With LDA, we obtain for Nb substituting for Np in NpSi2 in C2/c (1 in 8) a density of states within about 0.4 eV of the Fermi level of 1.696 states/eV per atom, a spin polarisation near the Fermi level of 9.50 %, a net spin moment of the cell of 3.759 μB and a largest spin moment on one atom of 3.242 μB. Calculations on AgAuCu12Ga2 in Imm2 with BEEF-vdW yield a density of states within about 0.4 eV of the Fermi level of 0.270 states/eV per atom. With PBEsol, we obtain for a neutral N vacancy (next to 3 Hf and 3 Zr) in HfZrMoN3 in P63mc (48-atom cell) a density of states within about 0.4 eV of the Fermi level of 0.497 states/eV per atom. With PBEsol, we obtain for BaAu11Zn in P-1 a density of states within about 0.4 eV of the Fermi level of 0.281 states/eV per atom. With MS-B86bl, we obtain for Nb2W3Si3C8 in P3m1 a density of states within about 0.4 eV of the Fermi level of 0.438 states/eV per atom. Calculations on Cr_Mo (next to 6 S) in NbMo3S7Se in Pm (substitution level 1/6) with r2SCAN yield a density of states within about 0.4 eV of the Fermi level of 0.212 states/eV per atom, a spin polarisation near the Fermi level of -28.68 %, a net spin moment of the cell of 1.246 μB and a largest spin moment on one atom of 1.875 μB. Calculations on ordered Ta5Ge2.5Si0.5 in F222 with SCAN+rVV10 yield a density of states within about 0.4 eV of the Fermi level of 0.364 states/eV per atom. Calculations on ordered Hf0.5Zr0.5As0.5P0.5 in P6_3mc with r2SCAN+SOC yield a density of states within about 0.4 eV of the Fermi level of 0.263 states/eV per atom. With HSE12, we obtain for FeCo5Ni12 in Cmmm a density of states within about 0.4 eV of the Fermi level of 0.268 states/eV per atom, a spin polarisation near the Fermi level of -21.66 % and a largest spin moment on one atom of 3.423 μB. Calculations on BaYB12 in Fm-3m with r2SCAN+D3(BJ) yield a density of states within about 0.4 eV of the Fermi level of 0.069 states/eV per atom. Calculations on TiVO4 in I4_1md with r2SCAN-L yield a density of states within about 0.4 eV of the Fermi level of 0.306 states/eV per atom, a spin polarisation near the Fermi level of 98.39 % and a largest spin moment on one atom of 1.015 μB. With HSE03, we obtain for a neutral Ru vacancy (next to 4 Al and 4 Nb) in TiNb2Ru6Al3 in I4/mmm (24-atom cell) a density of states within about 0.4 eV of the Fermi level of 0.277 states/eV per atom. Calculations on W2Mo2Si6GeC9 in Cm (distant pair) with HSE06 yield a density of states within about 0.4 eV of the Fermi level of 0.281 states/eV per atom. With HSE06, we obtain for V_Nb^{×} (next to 3 C and 3 N) in HfNbCN in P3m1 (32-atom supercell) a density of states within about 0.4 eV of the Fermi level of 0.258 states/eV per atom. Calculations on V_Zn^{×} (site 1 of 4) in Ca3LaZn8 in P3 (36-atom supercell) with PBEsol yield a density of states within about 0.4 eV of the Fermi level of 0.535 states/eV per atom. With WC, we obtain for Ta4NbV2 in P2_1/m a density of states within about 0.4 eV of the Fermi level of 1.419 states/eV per atom.